DFT results

- MgCd2Hg3Se6 in P3m1, +3% uniaxial strain along [1-100]: DFT-HSE06 (remark: doubtful: the step to a band edge, which was taken from another method's bands, may not hold here) calculated bandgap energy 0.4 eV